With DFT (LDA), we obtain for MgCu4Sn (space group F-43m) an average DOS within approximately ±0.4 eV of the Fermi level of 0.195 states/eV per atom.
With LDA (VWN), we obtain for gamma-magnesium silver antimonide an average DOS within approximately ±0.4 eV of the Fermi level of 0.162 states/eV per atom.
Calculations on CoNi3Si8 (space group R-3m) with DFT (PBE) yield an average DOS within approximately ±0.4 eV of the Fermi level of 0.228 states/eV per atom.
Calculations on the Mo_W defect (next to 2 Ge and 8 Si) in ordered WGe0.75Si1.25 (space group #38) (8.33% Mo) with DFT (PBEsol) yield an average DOS within approximately ±0.4 eV of the Fermi level of 0.180 states/eV per atom.